Simulation summary

We ran PBEsol on Mg diffusing along a symmetric Σ5 (310)[001] tilt boundary in BCC molybdenum (remark: the same calculation in r2SCAN missed its lab check; may depend on the cell's width) and found that its migration energy of the Mg interstitial or interstitialcy along [001] is 0.98 eV and its migration energy of the Mg interstitial or interstitialcy along [1-30] is 0.98 eV.